Computed values

Q: What does PET-MAD-S 1.6 (machine-learned potential) give for hexagonal Hf2TaB6 (#191)?
A: The shear modulus (Hill average) is 211.2 GPa, the Young's modulus (Hill average) is 478.4 GPa, the elastic constant C11 is 503.4 GPa, the elastic constant C12 is 52.00 GPa, the elastic constant C13 is 114.7 GPa and the elastic constant C33 is 386.2 GPa.

Q: What does PET-MAD-S 1.6 (machine-learned potential) give for monoclinic Sc6Bi4SeS (#5)?
A: The shear modulus (Hill average) is 43.01 GPa, the Young's modulus (Hill average) is 105.7 GPa, the Poisson's ratio (Hill average) is 0.228, the longitudinal speed of sound in a polycrystal is 4.205 km/s, the transverse speed of sound in a polycrystal is 2.496 km/s and the elastic Debye temperature is 283.8 K.

Q: What does EAM (force field) give for rhombohedral CoCuAl5 (#160) (remark: doubtful: it relaxed to a cell whose proportions differ from the given one's by over 8%)?
A: The shear modulus (Hill average) is 37.27 GPa, the Young's modulus (Hill average) is 98.45 GPa, the elastic constant C11 is 153.2 GPa, the elastic constant C12 is 71.17 GPa, the elastic constant C13 is 60.03 GPa and the elastic constant C33 is 137.9 GPa.

Task: estimate the MACE-MPA-0 (machine-learned potential) result for rhombohedral Y3Co7Au2 (#166).
Answer: shear modulus (Hill average) 39.31 GPa, Young's modulus (Hill average) 106.4 GPa, elastic constant C11 187.8 GPa, elastic constant C12 100.3 GPa, elastic constant C13 79.75 GPa and elastic constant C33 190.9 GPa